Computed values

Formula; System; Method; Remark; Result
clean Cu(100); ordered monolayer of the phosphonic acid C2H7O3P (R-PO(OH)2 → RPO3H* + ½ H2, R = ethyl), grafting density 3.94 molecules/nm², 1 per simulation cell; rev-vdW-DF2; not checked against measurements; "reaction energy per molecule relative to the uncoated surface and gas-phase molecules (negative = favorable) -1.74 eV; reaction energy per unit area relative to the uncoated surface and gas-phase molecules (negative = favorable) -6.9 eV/nm²; Φ_bare 4.81 eV"
reaction Al(CH3CH(CH2)CH3)3* → Al(CH3CH(CH2)CH3)2* + CH3CH(CH2)CH3* on Al/Ni-terminated NiAl(110) precovered with 3.0 (Cp) per nm²; in-plane cell area 1.64 nm²; RPBE//rev-vdW-DF2; "the barrier may be too high, as the path starts above the reactants' lowest state; the saddle has no imaginary mode on a rigid slab"; Ea,app (from the gas-phase reactant) 3.49 eV
amorphous multicomponent oxide with In, Ga and Zn cations in a mole ratio of 1:1:2; "O atom (bonded to 3 Ga; 3.13 Å from the defect) at interstitial H (charge -1; as H on metal; nearest metals Zn at 1.7 Å, In at 1.9 Å, Zn at 2.3 Å, Zn at 2.9 Å and Ga at 3.1 Å)"; LAK on r2SCAN geometries; "such values missed their lab check; a learned potential made the glass; usually not the lowest form at this charge; includes a lasting rearrangement of the glass"; ¹⁷O quadrupole coupling C_Q (eQV_zz/h) 5.17 MHz
gas-phase dissociation YMeCl2⁺ → YMeCl + Cl⁺; -; ωB97M-V//ωB97X-D3(BJ); not checked against measurements; D(0 K) 9.76 eV
clean Mo(110); ordered monolayer of the carboxylic acid C12H24O2 (R-COOH → RCOO* + ½ H2, R = undecyl); BEEF-vdW on rev-vdW-DF2 geometries; "not checked against measurements; a small difference, which magnifies errors; at one density or more, a carboxylate has bent over, and binds through its carbon too"; "differential reaction energy per molecule from 3.58 to 4.09 molecules/nm² (negative = favorable) -1.3 eV; differential reaction energy per molecule from 4.09 to 4.77 molecules/nm² (negative = favorable) -2.5 eV"
4H-silicon carbide; pair made of the silicon vacancy and hydrogen in an interstitial position, 4H polytype, charge -1, spin 1, on the hexagonal site of Si, about C3v symmetry, nucleus: Si with 4 C at 1.83 to 1.91 Å, 1.83 Å from the atom with the most spin, mean of 6 alike; HSE06; the isotropic part lacks core polarization; "smallest-magnitude principal value of the ²⁹Si hyperfine tensor 10.7 MHz; ²⁹Si principal hyperfine coupling constant (intermediate in magnitude) 11.7 MHz; ²⁹Si A-tensor eigenvalue of greatest magnitude 12.4 MHz"
the reaction cyclo[C(CH3)CH2CH2CH2CH]* → cyclo[C(CH3)CH2CH2CHCH]* + H* on Ir(111); -; r2SCAN+rVV10//rev-vdW-DF2; not checked against measurements; reaction energy at infinite separation of the adsorbed species -0.42 eV
amorphous multicomponent oxide with In, Ga and Zn cations in a mole ratio of 3:1:2; O atom (bonded to 1 Ga and 3 Zn at 1.83 to 2.11 Å), melt-quench model no. 7, without defects; r2SCAN with semicore states; "such values missed their lab check; a learned potential made the glass"; ¹⁷O quadrupole coupling C_Q (eQV_zz/h) 1.81 MHz
H-adatom-decorated Cr_W in isolated 1L 2H-WSe2; -; dielectric-dependent range-separated hybrid r2SCAN; "the same atoms are lower as another defect; such values missed their lab check"; "E(−1/−2) - E_VBM 2.69 eV; E_CBM - E(−1/−2) -0.12 eV; defect level ε(-1/-2) with respect to the vacuum level -3.07 eV"
one Zr atom on free-standing pristine monolayer 1H-WS2; at the transition state for passing through; r2SCAN+rVV10; -; deformation energy of the sheet 8.95 eV
the aqueous cleavage of the Ge-Si bond of GeH2(OH)-SiH3 (a cluster model of SiGe) by F⁻; 3 further explicit waters, etchant at 1 mol/L, associative path; ωB97M-V/SMD//B3LYP-D4; "this method missed its lab check; no saddle was found, so a constrained structure stands in for it"; "electronic energy of the first transition state (Ge-F bond formation) relative to the separated reactants 0.1 kJ/mol; electronic energy of TS2 (Ge-Si bond cleavage) relative to the separated reactants 78.6 kJ/mol; Eel(TS3, Ge–O forming) − Eel(separated reactants) 74.0 kJ/mol"
gas-phase ion-pair formation e⁻ + Te(vinyl) → Te⁻ + C2H3⁺ + e⁻; -; PBE0-D3(BJ)//ωB97X-D3(BJ); not checked against measurements; thermodynamic threshold energy at 0 K 9.48 eV
NiI adsorbed on the Ni/Si-terminated NiSi(111) surface; -; rev-vdW-DF2; this method missed its lab check; E_form (ref. Ni(s), HI(g), H2(g)) -2.28 eV
α-quartz SiO2(10-10) with 7.6 vicinal silanols per nm²; etch step (*O)3Si(OH) + HF(g) + NH3(g) → (*O)2SiF(OH) + *OH + NH3(g) (HF breaking the Si-O back bond, with NH3 as the proton's relay), simulation cell of 1.31 nm²; RPBE//r2SCAN+rVV10; r2SCAN+rVV10 missed its lab check on barriers; "ΔE‡ relative to the adsorbed reactants 2.10 eV; energy of the transition state with respect to the infinitely separated reactants 1.32 eV; reverse barrier height measured from the adsorbed product state 0.32 eV"
polar orthorhombic (Pca21) HfO2 with Al on 6.25% of the cation sites, Y on 6.25% of the cation sites and compensating vacancies on 3.12% of the O sites; stress-free, one quasi-random Hf28Al2Y2O62 cell, single domain, axis 1 the long one and 3 along the polarization as counted from fluorite; r2SCAN+rVV10; "not checked against measurements; the polar phase is strongly distorted; uncertain, as one strain is very soft"; "d33 -0.6 pm/V; d31 -2.5 pm/V; d32 -3.7 pm/V; d15 18.1 pm/V; d24 26.9 pm/V"
SiMe3(OMe) adsorbed on bare Ge(100), with buckled dimers (p(2×2)); coverage 0.78 × 10¹⁴ cm⁻², molecular state; r2SCAN+rVV10; -; "d_min(O_ads-Ge_surf) 2.10 Å; largest change in Si–O bond distance upon adsorption 0.071 Å; largest change in C–O bond distance upon adsorption 0.036 Å; largest change in Si–C bond distance upon adsorption -0.015 Å"